ZnSe, Ru incorporated on the Zn sublattice (RuZn)
functional: DFT-HSE06
distance from the Ru atom to its nearest neighbour, Se (charge -1): 2.50 Å
displacement of the Ru atom from the lattice site (charge -1): 0.00 Å

As2Se3 (C2/m), interstitial Ru
functional: r2SCAN+rVV10
remark: the guest may have taken a host atom's site
distance from the Ru atom to its nearest neighbour, Se (charge +3): 2.48 Å

2H-MoSe₂ (P6₃/mmc), Ru incorporated on the Mo sublattice (RuMo)
functional: DFT-HSE06
distance from the Ru atom to its nearest neighbour, Se (charge 0): 2.41 Å
displacement of the Ru atom from the lattice site (charge 0): 0.30 Å
distance from the Ru atom to its nearest neighbour, Se (charge -1): 2.42 Å
displacement of the Ru atom from the lattice site (charge -1): 0.31 Å

alpha-GeSe (Pnma), Ru incorporated on the Ge sublattice (RuGe)
functional: DD-RSH-CAM
distance from the Ru atom to its nearest neighbour, Se (charge 0): 2.49 Å
displacement of the Ru atom from the lattice site (charge 0): 1.00 Å
distance from the Ru atom to its nearest neighbour, Ge (charge -1): 2.48 Å
displacement of the Ru atom from the lattice site (charge -1): 1.02 Å
distance from the Ru atom to its nearest neighbour, Ge (charge -2): 2.41 Å
displacement of the Ru atom from the lattice site (charge -2): 1.05 Å